Simulation summary

| compound | space group | functional | cell volume per atom [Å^3/atom] |
|---|---|---|---|
| ReMo$_{3}$O$_{12}$ | No. 229 | r2SCAN | 14 |
| RbNbP$_{2}$O$_{8}$ | No. 12 | r2SCAN | 16 |
| AuCu2Ag | P4/mmm | PET-OMat-S (machine-learned potential) | 15 |
| TaMoCo$_{3}$Cu | No. 160 | PBEsol | 12 |